We ran PBEsol ΔSCF on r²SCAN+rVV10 geometries on Ge(100)-(2×1):H with H–Ge–Ge–H dimers (remark: a 3p hole stands in for the 3d one) and found that its Ge 3d5/2 binding energy (interior line, about 4 Å deep, referenced to the vacuum level, calibrated to one measured line) is 33.70 eV.

When a Ge atom (bonded to 3 Rh of the surface) of reacted GeCl4 (split into Ge (on Rh) and 4 × Cl (on Rh)) on uncovered (111) face of rhodium (coverage 1.01 per nm²) is calculated with RPBE ΔSCF on r²SCAN+rVV10 geometries (remark: its lab check passed, but had no case like this; a 3p hole stands in for the 3d one; other products may be lower), the BE(Ge 3d5/2) relative to the Fermi edge with single-line experimental calibration is 28.63 eV.

We ran HSE06 ΔSCF on r²SCAN+rVV10 geometries on a surface Ge atom (bonded to 2 Si and Ge, and to Si of the adsorbate; 0.5 Å below the adsorbate-free surface's top heavy atom) beside reacted SiH2I2 (split into H2ISi (on Ge and Si) and I (on Si)) on (100)-oriented Si0.5Ge0.5 with a bare surface (tilted dimers, p(2×2) superstructure) (coverage 0.82 per nm²) (remark: its lab check passed, but had no case like this; one random arrangement of the alloy; a 3p hole stands in for the 3d one; other products may be lower) and found that its Ge 3d5/2 core-level binding energy (CLBE, from the surface's pre-adsorption vacuum level, aligned to one measured peak) is 34.28 eV and its XPS chemical shift of Ge 3d5/2 from the substrate component is 0.35 eV.

When a Ge atom (bonded to 4 C) of gaseous tetramethylgermane (GeMe4) (isolated molecule) is calculated with PBEsol ΔSCF on r²SCAN+rVV10 geometries (remark: a 3p hole stands in for the 3d one), the germanium 3d5/2 ionisation energy referred to the vacuum level and calibrated against one measured line is 35.43 eV and the Ge 3d5/2 core-level shift with respect to Ge bound to 4 H atoms in gaseous GeH4 is -1.42 eV.

When a Ge atom (in GeH; bonded to H, and to 3 Co of the surface) of reacted GeH4 (split into GeH (on Co) and 3 × H (on Co)) on uncovered (0001) face of cobalt (coverage 1.19 per nm²) is calculated with r²SCAN ΔSCF on r²SCAN+rVV10 geometries (remark: its lab check passed, but had no case like this; a 3p hole stands in for the 3d one; other products may be lower), the BE(Ge 3d5/2) relative to the Fermi edge with single-line experimental calibration is 28.88 eV.

We ran RPBE ΔSCF on r²SCAN+rVV10 geometries on a Ge atom (bonded to 4 O) of gaseous tetraethoxygermane (Ge(OEt)4) (isolated molecule) (remark: a 3p hole stands in for the 3d one) and found that its germanium 3d5/2 ionisation energy referred to the vacuum level and calibrated against one measured line is 36.96 eV and its Ge 3d5/2 core-level shift with respect to Ge bound to 4 H atoms in gaseous GeH4 is 0.11 eV.

When a Ge atom (bonded to 3 H and Ge; one of 2 alike) of gaseous digermane (Ge2H6) (isolated molecule) is calculated with HSE06 ΔSCF on r²SCAN+rVV10 geometries (remark: a 3p hole stands in for the 3d one), the germanium 3d5/2 ionisation energy referred to the vacuum level and calibrated against one measured line is 36.38 eV and the Ge 3d5/2 core-level shift with respect to Ge bound to 4 H atoms in gaseous GeH4 is -0.47 eV.

We ran RPBE ΔSCF on r²SCAN+rVV10 geometries on a Ge atom (bonded to 3 H, and to 3 Cu of the surface; one of 2 alike) of intact adsorbed Ge2H6 on bare Cu(111) (coverage 1.14 per nm²) (remark: its lab check passed, but had no case like this; partly dissociated, with a bond stretched by over 18%; a 3p hole stands in for the 3d one; at best metastable, as a reacted form is lower) and found that its BE(Ge 3d5/2) relative to the Fermi edge with single-line experimental calibration is 29.52 eV.

We ran HSE06 ΔSCF on r²SCAN+rVV10 geometries on a Ge atom (bonded to 2 Cl, and to O of the surface) of intact adsorbed GeCl2 on α-cristobalite SiO2(101) with 4.9 Q³ silanols/nm² (coverage 0.61 per nm²) (remark: its lab check passed, but had no case like this; a 3p hole stands in for the 3d one) and found that its Ge 3d5/2 core-level binding energy (CLBE, from the surface's pre-adsorption vacuum level, aligned to one measured peak) is 37.50 eV.

When a Ge atom (in GeH3; bonded to 3 H, and to 2 Ni of the surface) of reacted GeH4 (split into GeH3 (on Ni) and H (on Ni)) on bare NiAl(110) (coverage 1.08 per nm²) is calculated with RPBE ΔSCF on r²SCAN+rVV10 geometries (remark: its lab check passed, but had no case like this; a 3p hole stands in for the 3d one; other products may be lower), the BE(Ge 3d5/2) relative to the Fermi edge with single-line experimental calibration is 29.56 eV.

We ran PBEsol ΔSCF on r²SCAN+rVV10 geometries on a Ge atom (bonded to 2 N) of gaseous bis(bis(trimethylsilyl)amido)germanium (Ge(hmds)2) (isolated molecule) (remark: a 3p hole stands in for the 3d one) and found that its germanium 3d5/2 ionisation energy referred to the vacuum level and calibrated against one measured line is 35.56 eV and its Ge 3d5/2 core-level shift with respect to Ge bound to 4 H atoms in gaseous GeH4 is -1.29 eV.

We ran PBEsol ΔSCF on r²SCAN+rVV10 geometries on a Ge atom (in ClGe; bonded to Cl, and to 2 Ru of the surface) of reacted GeCl4 (split into ClGe (on Ru) and 3 × Cl (on Al and Ru)) on bare RuAl(110) (coverage 1.00 per nm²) (remark: its lab check passed, but had no case like this; a 3p hole stands in for the 3d one; other products may be lower) and found that its BE(Ge 3d5/2) relative to the Fermi edge with single-line experimental calibration is 29.38 eV.

When a Ge atom (in GeH3; bonded to 3 H, and to Ir of the surface) of the adsorbed product of the step GeH4 → GeH3* + H* on uncovered (111) face of iridium (coverage 0.98 per nm²) is calculated with r²SCAN ΔSCF on r²SCAN+rVV10 geometries (remark: its lab check passed, but had no case like this; a 3p hole stands in for the 3d one; the product may have lower forms), the BE(Ge 3d5/2) relative to the Fermi edge with single-line experimental calibration is 28.60 eV.

When a Ge atom (in Cl2Ge; bonded to 2 Cl, and to O and Ru of the surface) of reacted GeCl4 (split into Cl2Ge (on O and Ru) and 2 × Cl (on Ru)) on (2×2)-O/Ru(0001) (0.25 ML, hcp hollow) (coverage 0.99 per nm²) is calculated with PBEsol ΔSCF on r²SCAN+rVV10 geometries (remark: its lab check passed, but had no case like this; a 3p hole stands in for the 3d one; other products may be lower), the BE(Ge 3d5/2) relative to the Fermi edge with single-line experimental calibration is 30.07 eV.

We ran PBEsol ΔSCF on r²SCAN+rVV10 geometries on a surface Ge atom (bonded to 4 O and 2 F; 1.9 Å below the surface's top heavy atom; one of 6 alike) of surface-fluorinated rutile GeO2(110) (5.6 F_t and 5.6 F_br per nm²) (remark: its lab check passed, but had no case like this; a 3p hole stands in for the 3d one) and found that its germanium 3d5/2 ionisation energy referred to the vacuum level and calibrated against one measured line is 40.14 eV and its XPS chemical shift of Ge 3d5/2 from the substrate component is 0.71 eV.

When a Ge atom (bonded to 4 Cl) of gaseous germanium tetrachloride (GeCl4) (isolated molecule) is calculated with r²SCAN ΔSCF on r²SCAN+rVV10 geometries (remark: a 3p hole stands in for the 3d one), the germanium 3d5/2 ionisation energy referred to the vacuum level and calibrated against one measured line is 39.42 eV, the Ge 3d5/2 core-level shift with respect to Ge bound to 4 H atoms in gaseous GeH4 is 2.57 eV, the Ge 3d5/2 CLS in the initial-state approximation, relative to Ge bonded to 4 H in an isolated GeH4 molecule is 3.23 eV and the Ge 3d5/2 BE shift due to final-state effects, referenced to Ge with 4 bonded H neighbors in GeH4 vapor is -0.66 eV.

When a Ge atom (bonded to 4 H, and to 2 Si and 2 Ti of the surface) of intact adsorbed GeH4 on clean C54-TiSi2(001) (coverage 0.64 per nm²) is calculated with PBEsol ΔSCF on r²SCAN+rVV10 geometries (remark: its lab check passed, but had no case like this; the thin slab distorts; the surface is metastable, as it has a lower form; partly dissociated, with a bond stretched by over 18%; a 3p hole stands in for the 3d one; at best metastable, as a reacted form is lower), the BE(Ge 3d5/2) relative to the Fermi edge with single-line experimental calibration is 29.91 eV.

When a Ge atom (bonded to 4 F, and to O of the surface) of intact adsorbed GeF4 on hydroxyl-terminated α-Al2O3(0001) at a bridging OH coverage of 15.3 nm⁻² (coverage 0.73 per nm²) is calculated with r²SCAN ΔSCF on r²SCAN+rVV10 geometries (remark: its lab check passed, but had no case like this; a 3p hole stands in for the 3d one; less sure, as electrons probably drifted into a level that the hole pulls down), the Ge 3d5/2 core-level binding energy (CLBE, from the surface's pre-adsorption vacuum level, aligned to one measured peak) is 37.33 eV.